Simulation summary

| compound | symmetry | functional | energy relative to the composition-weighted average of Ba2MgSi2O7 and Sr2MgSi2O7 in their P-421m forms [meV/atom] |
|---|---|---|---|
| Ba3SrMg2Si4O14 | Cm | SevenNet-0 (machine-learned potential) | 1.441 |